When the (100) surface of PdTl2Br2Cl4 (I4/mmm) (13.9 Å film) is calculated with SG4, the electron affinity (EA) is 6.0 eV.
When the (11-20) surface of Pb4SnSe4Te (R-3m) (4.3 Å film) is calculated with PBEsol, the electron affinity (EA) is 3.5 eV.
We ran r2SCAN on antimony oxysulfide (100) (Cmc2$_1$) (d$_{slab}$ = 7.7 Å) (remark: doubtful: the cells may differ in a second way, such as a distortion that only some of them made, so their differences needn't come from the stated change) and found that its electron affinity (EA) is 4.1 eV.
We ran r2SCAN on ZnRb$_2$AsH (100) (P2$_1$/m) (d$_{slab}$ = 13.4 Å) and found that its electron affinity (EA) is 0.6 eV.
We ran LDA on Zn$_3$MgS$_3$Se (11-20) (P3m1) (d$_{slab}$ = 9.7 Å) and found that its electron affinity (EA) is 4.0 eV.
When LuH$_2$O$_2$Cl (010) (P2$_1$/m) (d$_{slab}$ = 5.2 Å) is calculated with SCAN+rVV10, the electron affinity (EA) is 2.9 eV.
When an isolated sheet of SnGeTe$_2$ (Pmc2$_1$) (1 monolayer) is calculated with rVV10 (remark: doubtful), the electron affinity (EA) is 3.4 eV.
We ran HSE06 on Zn$_2$CdSSe$_2$ (100) (I-4m2) (d$_{slab}$ = 10.0 Å) and found that its electron affinity (EA) is 3.7 eV.
When alpha-cristobalite silica (001) (P4$_1$2$_1$2) (d$_{slab}$ = 7.0 Å) is calculated with SCAN, the electron affinity (EA) is 4.2 eV. As measured, SiO2 (amorphous) has an electron affinity of 0.9 eV (298 K).
When PoGa$_2$Se$_4$ (100) (I4/m) (d$_{slab}$ = 11.3 Å) is calculated with r2SCAN, the electron affinity (EA) is 4.6 eV.
We ran PBEsol on ZnLiRbO$_2$ (110) (C2/m) (d$_{slab}$ = 12.7 Å) and found that its electron affinity (EA) is 1.7 eV.
When Cd$_3$O$_2$Cl$_2$ (001) (P2$_1$/c) (d$_{slab}$ = 8.9 Å) is calculated with LDA, the electron affinity (EA) is 5.0 eV.
When an isolated sheet of YHBrI (P6$_3$mc) (3L) is calculated with HISS (remark: doubtful), the electron affinity (EA) is 2.3 eV.
We ran r2SCAN on Ga$_5$PSb$_4$ (100) (Imm2) (d$_{slab}$ = 8.5 Å) and found that its electron affinity (EA) is 3.9 eV.
We ran r2SCAN on the (010) surface of In5Cl3I2 (C2/m) (9.5 Å film) and found that its electron affinity (EA) is 2.9 eV.
We ran r2SCAN on CaLi$_2$Br$_4$ (110) (C2/m) (d$_{slab}$ = 8.1 Å) and found that its electron affinity (EA) is 2.1 eV.
When ZnHg$_2$Te$_3$ (11-20) (P3m1) (d$_{slab}$ = 6.7 Å) is calculated with r2SCAN, the electron affinity (EA) is 3.9 eV.
We ran PBEsol on Al$_2$In$_2$P$_3$As (11-20) (P3m1) (d$_{slab}$ = 8.1 Å) and found that its electron affinity (EA) is 3.8 eV.
When Cd$_3$S$_2$Se (010) (Cc) (d$_{slab}$ = 3.6 Å) is calculated with HSEsol, the electron affinity (EA) is 3.5 eV.
When Al$_6$PAs$_5$ (100) (C2) (d$_{slab}$ = 12.0 Å) is calculated with PBEsol, the electron affinity (EA) is 4.5 eV.
We ran HSE06 on ZnCu$_2$SiS$_3$Se (010) (Cm) (d$_{slab}$ = 11.1 Å) and found that its electron affinity (EA) is 3.6 eV.
When an isolated sheet of rhombohedral tungsten disulfide (2L) is calculated with rev-vdW-DF2 (remark: doubtful), the electron affinity (EA) is 4.1 eV.
When CdMgS$_2$ (010) (Cm) (d$_{slab}$ = 8.1 Å) is calculated with PBEsol, the electron affinity (EA) is 3.9 eV.
When orthorhombic FeLuO$_3$ (001) (d$_{slab}$ = 10.1 Å) is calculated with HSE06, the electron affinity (EA) is 3.2 eV.
We ran LDA on the (010) surface of Cs2TiF4Cl2 (C2/m) (13.7 Å film) and found that its electron affinity (EA) is 4.2 eV.
When AgRbH$_2$Br$_4$ (100) (I222) (d$_{slab}$ = 9.2 Å) is calculated with LDA, the electron affinity (EA) is 3.7 eV.
When the (010) surface of Ba2SrS3 (Immm) (9.3 Å film) is calculated with r2SCAN, the electron affinity (EA) is 1.8 eV.
We ran HSE12 on the (10-10) surface of MgCd3Zn2S6 (P31m) (17.9 Å film) and found that its electron affinity (EA) is 3.6 eV.
When the (100) surface of HgTl4S2 (P-1) (15.5 Å film) is calculated with vdW-DF-C09, the electron affinity (EA) is 3.2 eV.
When CuLuO$_2$ (11-20) (R-3m) (d$_{slab}$ = 5.1 Å) is calculated with PBEsol, the electron affinity (EA) is 2.2 eV.
We ran r2SCAN+rVV10 on Y$_2$NBi (100) (P4/nmm) (d$_{slab}$ = 4.5 Å) and found that its electron affinity (EA) is 2.7 eV.
When Hf$_3$Ba$_2$O$_8$ (110) (C2/m) (d$_{slab}$ = 17.1 Å) is calculated with AM05, the electron affinity (EA) is 0.7 eV.